crystal & space group & theory & mean atomic volume [Å^3/atom] \\
\hline
CaNaO$_9$Sb$_3$ & R$\bar{3}$ & PBEsol & 13.3 \\